gas-phase dissociative attachment (e + MoOCl(NH2) → NH2⁻ + MoOCl) by PBE0-D3(BJ)//ωB97X-D3(BJ) (remark: not checked against measurements; a ground state's spin is unsure) => thermodynamic energy threshold E_thr at 0 K 3.11 eV
the gas-phase dissociative electron attachment e⁻ + Ni(EtCp)(OH) → Ni(EtCp)⁻ + OH by ωB97M-V//ωB97X-D3(BJ) (remark: not checked against measurements; a ground state's spin is unsure) => thermodynamic energy threshold E_thr at 0 K 3.45 eV
gas-phase dissociative ionization e⁻ + InCl3(thf) → InCl2(thf)⁺ + Cl + 2 e⁻, thf: tetrahydrofuran by PBE0-D3(BJ)//ωB97X-D3(BJ) (remark: not checked against measurements) => thermodynamic energy threshold E_thr at 0 K 10.66 eV
electron-attachment-induced cleavage of vapor-phase AlCl3 into neutral AlCl2 and the atomic chlorine anion by r²SCAN-D4//ωB97X-D3(BJ) (remark: not checked against measurements) => thermodynamic energy threshold E_thr at 0 K 1.29 eV
gas-phase dissociative ionization e⁻ + AlMe2Ph → AlMe2⁺ + Ph + 2 e⁻ by CCSD(T)//ωB97X-D3(BJ) (remark: not checked against measurements) => thermodynamic energy threshold E_thr at 0 K 10.25 eV
electron-attachment-induced cleavage of vapor-phase CuClBr into neutral CuBr and the atomic chlorine anion by ωB97M-V//ωB97X-D3(BJ) (remark: not checked against measurements; the double hybrid and the other functionals disagree) => thermodynamic energy threshold E_thr at 0 K -1.06 eV
gas-phase dissociative ionization e⁻ + c-C5HF7 → C5HF6⁺ (SMILES F[C]1C(F)=CC(F)(F)C1(F)F) + F + 2 e⁻, parent molecule: 1,3,3,4,4,5,5-heptafluorocyclopentene by B2GP-PLYP-D3(BJ)//ωB97X-D3(BJ) (remark: this method's mean absolute error is over its lab check's limit) => thermodynamic energy threshold E_thr at 0 K 13.25 eV
the gas-phase dissociative electron attachment e⁻ + Ru(CO)(PH3) → Ru(CO)⁻ + PH3 by r²SCAN-D4//ωB97X-D3(BJ) (remark: not checked against measurements; a ground state's spin is unsure) => thermodynamic energy threshold E_thr at 0 K 0.17 eV